Computed values

According to DFT (r2SCAN), Ni4PdSe8 (C2/m) (remark: metallic, and in good metals electrons carry most of the heat) has a Pugh's ratio B/G of 2.22, a longitudinal speed of sound of 3.74 km/s, a transverse sound velocity of 1.98 km/s, an average acoustic velocity of 2.22 km/s, a θ_D of 248 K and a minimum lattice contribution to the thermal conductivity of 0.61 W/mK.
According to DFT (r2SCAN), TaRhCu (Imm2) (remark: metallic, and in good metals electrons carry most of the heat) has a Pugh's ratio B/G of 3.00, a longitudinal speed of sound of 4.97 km/s, a transverse sound velocity of 2.39 km/s, an average acoustic velocity of 2.68 km/s, a θ_D of 329 K and a minimum lattice contribution to the thermal conductivity of 0.92 W/mK.